## (110)-oriented AlFeMnNb surface [#216], film 8.3 angstroms in thickness
LDA results
magnetic moment: 0.42 μ_B/atom

## RhLiNa₂Cl₆ [#146]
r2SCAN results
lattice constant a: 6.436 Å
lattice parameter c: 19.78 Å

## (010)-oriented Ag₂TeS₃ surface [#9], film 17.0 angstroms in thickness
HISS+SOC results
theoretical Eg^dir: 2.914 eV

## Mo₃Nb [#166]
r2SCAN results
electronic DOS in a window of about ±0.2 eV centered on the Fermi energy: 0.468 states/eV per atom
mean Fermi speed: 7.657 10⁵ m/s

## (010)-oriented La₃NPBi surface [#11], film 6.5 angstroms in thickness
HSE06 results
remark: doubtful: it includes the strain energy of another functional's geometry
specific surface energy: 0.97 J m⁻²

## B₅N₄P [#82], C on the N site (CN), on 1 of 16 sublattice sites
HSE06 results
remark: doubtful: it includes the strain energy of another functional's geometry
energy of substitution: 3.61 eV

## (001)-oriented Al₅Ga₂N₇ surface [#12], film 12.8 angstroms in thickness
PBEsol results
conduction band minimum below the vacuum level: 3.35 eV

## Ga₃Pd₄La₂Si [#21], Cd on the Ga site (CdGa) (4-fold site), on 1 of 9 sublattice sites
optB88-vdW results
remark: doubtful: it includes the strain energy of another functional's geometry
energy of substitution: 0.58 eV

## (101̄0)-oriented InRhLa surface [#189], film 6.5 angstroms in thickness
r2SCAN+D3(BJ) results
electronic DOS in a window of about ±0.2 eV centered on the Fermi energy: 0.637 states/eV per atom

## Ir₃Cr [#194], neutral vacant Ir site (VIr), 24-atom supercell, Ir-rich conditions
r2SCAN-L results
remark: doubtful: it includes the strain energy of another functional's geometry
E_form: 2.06 eV

## hexagonal CsVCl3 [P63/mmc], (11-20) surface, 14.4 Å film
r2SCAN results
remark: not the ground state
VBM depth below vacuum: 3.51 eV

## Cs2BaSn2S4 [C2/m], (010) surface, 6.2 Å film
HSE06 results
VBM depth below vacuum: 4.60 eV

## MoWTa₂Se₈ [#1], neutral vacant Ta site (VTa) (site 1 of 2), 24 atoms/cell
r2SCAN+rVV10 results
average outward displacement of the defect's nearest neighbors: 0.039 Å
maximum host-atom displacement: 0.435 Å

## CuPdHf [#107]
WC results
electronic DOS in a window of about ±0.2 eV centered on the Fermi energy: 0.398 states/eV per atom
mean Fermi speed: 4.961 10⁵ m/s

## (110)-oriented SnCuRhMg surface [#216], film 8.9 angstroms in thickness
r2SCAN results
electronic DOS in a window of about ±0.2 eV centered on the Fermi energy: 0.406 states/eV per atom

## (0001)-oriented Ni₇Fe₂ surface [#162], film 12.0 angstroms in thickness
optB88-vdW results
electron work function: 4.76 eV

## W2ReMoSn2 [Cmcm]
PBEsol results
ΔHf: 0.04 eV atom⁻¹

## H4NI [P4/nmm], neutral H vacancy, 48-atom cell
rVV10 results
total spin magnetic moment of the cell: 1 μ_B
largest single-site spin moment (m_max): 0.331 μ_B

## (001)-oriented AgAs₂ surface [#14], film 15.4 angstroms in thickness
HSE06 results
theoretical band-gap energy: 0.48 eV

## PtLu₂ [#62]
r2SCAN-L results
electronic DOS in a window of about ±0.4 eV centered on the Fermi energy: 0.851 states/eV per atom

## Ga₄ZnAu₃La₂ [#115], neutral vacant Au site (VAu) (4-fold site), 30 atoms/cell
HSE06 results
electronic DOS in a window of about ±0.4 eV centered on the Fermi energy: 0.397 states/eV per atom

## Ga₆N₅P [#146], neutral vacant N site (VN) (site 3 of 3), 24 atoms/cell
HSE06 results
theoretical widest DOS gap near the Fermi level EF: 1.464 eV
theoretical energy separation between the highest filled and lowest empty states: 0.514 eV
total spin magnetic moment of the cell: 1 μ_B
largest single-site spin moment (m_max): 0.120 μ_B

## TaRu2Pt [P4/mmm], neutral Ta vacancy, 32-atom cell, from the pure elements
HSE06 results
remark: doubtful: it includes the strain energy of another functional's geometry
E_form: 6.28 eV

## Co₄FeZr [#216], Zn on the Fe site (ZnFe), on 1 of 4 sublattice sites
PBEsol results
energy of substitution: -0.30 eV

## Ru₃Nb₂Ti [#123]
WC results
electronic DOS in a window of about ±0.2 eV centered on the Fermi energy: 0.994 states/eV per atom

## Sn₂CuLi₂, slab cut parallel to the (001) plane, ca. 10 Å thick
PBEsol results
electron work function: 3.84 eV

## MoPd12 [Im-3]
PET-OMat-S (machine-learned potential) results
G_VRH: 46.13 GPa
VRH Young's modulus: 125.8 GPa
c11: 231.1 GPa
c12: 115.8 GPa
c44: 39.74 GPa
Poisson's ratio from the Hill-averaged bulk and shear moduli: 0.364

## Y4ScS4 [I4/m], (100) surface, 8.4 Å film
PBEsol results
electronic DOS in a window of about ±0.2 eV centered on the Fermi energy: 0.536 states/eV per atom

## SrS₃ [#41]
optB88-vdW results
average volume per atom: 25.1 Å³/atom

## In₃Mg₈ [#12]
LDA results
remark: doubtful: it includes the strain energy of another functional's geometry
ΔHf: -0.10 eV atom⁻¹

## (100)-oriented AlMg₂NaS₄ surface [#121], film 15.0 angstroms in thickness
HISS results
VBM depth below vacuum: 7.08 eV

## (010)-oriented Al₂Cu₄Ni surface [#8], film 3.6 angstroms in thickness
HSEsol results
electron work function: 4.44 eV